Computed values

intermetallic BaCa2Mg (No. 123) was studied in HSE06, where its average DOS within approximately ±0.4 eV of the Fermi level equals 1.000 states/eV per atom.
Within r²SCAN+SOC, a substitutional Cu impurity at the Au site in intermetallic Mg2RhAu (No. 123) (1 in 8) is found to have an average DOS within approximately ±0.4 eV of the Fermi level of 0.278 states/eV per atom.
Within r²SCAN+SOC, a substitutional In impurity at the Ga site in lanthanum rhodium gallium germanide (LaRh2GaGe) (No. 107) (1 in 5) is found to have an average DOS within approximately ±0.4 eV of the Fermi level of 0.481 states/eV per atom.
Within r²SCAN, As at a substitutional site in fcc Au (1 in 27) is found to have an average DOS within approximately ±0.4 eV of the Fermi level of 0.258 states/eV per atom.
Cd substituting for Au in TiAu4Zn3 (P4/mmm) (1 in 16) was studied in PBEsol, where its average DOS within approximately ±0.4 eV of the Fermi level equals 0.502 states/eV per atom.
Within HSE06, a neutral Y-on-Sn antisite defect (site 2 of 2) in intermetallic Y8InSn5 (No. 82) (28-atom cell) is found to have an average DOS within approximately ±0.4 eV of the Fermi level of 0.495 states/eV per atom.
A substitutional Rh impurity at the Co site in B2 CoFe (1 in 16) was studied in r²SCAN, where its average DOS within approximately ±0.4 eV of the Fermi level equals 0.487 states/eV per atom, its near-EF spin polarization equals -47.62 %, its total magnetic moment per cell equals 76.11 Bohr magnetons and its maximum site-projected spin moment equals 3.059 Bohr magnetons.
Within HISS, a substitutional Ga impurity at the Zn site (12-fold site) in hafnium zinc nitride (Hf3Zn3N) (No. 227) (1 in 12) is found to have an average DOS within approximately ±0.4 eV of the Fermi level of 0.458 states/eV per atom.
A substitutional Sb impurity at the As site in vanadium palladium arsenide (VPd5As) (No. 123) (1 in 4) was studied in PBEsol, where its average DOS within approximately ±0.4 eV of the Fermi level equals 0.779 states/eV per atom, its near-EF spin polarization equals 62.13 %, its total magnetic moment per cell equals 7.055 Bohr magnetons and its maximum site-projected spin moment equals 1.592 Bohr magnetons.
Within r²SCAN, In substituting for Sb (4-fold site) in LaCuPdSb2 (Cmme) (1 in 12) is found to have an average DOS within approximately ±0.4 eV of the Fermi level of 0.398 states/eV per atom.
Within r²SCAN+SOC, a neutral H interstitial defect in intermetallic MgZr2Mo (No. 123) (32-atom cell) is found to have an average DOS within approximately ±0.4 eV of the Fermi level of 0.833 states/eV per atom.
intermetallic IrAl3 (No. 194) was studied in LDA, where its average DOS within approximately ±0.4 eV of the Fermi level equals 0.225 states/eV per atom.
A neutral Zn-on-Ge antisite defect in copper zinc germanide (Cu9Zn2Ge) (No. 123) (48-atom cell) was studied in r²SCAN, where its average DOS within approximately ±0.4 eV of the Fermi level equals 0.289 states/eV per atom.
Within HSE06, a neutral vanadium-site vacancy in intermetallic ZrV4Mo (No. 216) (24-atom cell) is found to have an average DOS within approximately ±0.4 eV of the Fermi level of 0.825 states/eV per atom.
intermetallic Sr2CuGa (No. 160) was studied in PBEsol, where its average DOS within approximately ±0.4 eV of the Fermi level equals 0.815 states/eV per atom.
Within PBEsol, a substitutional Al impurity at the Si site (4-fold site) in Sr2Zn4GeSi3 (No. 115) (1 in 12) (remark: doubtful) is found to have an average DOS within approximately ±0.4 eV of the Fermi level of 0.193 states/eV per atom.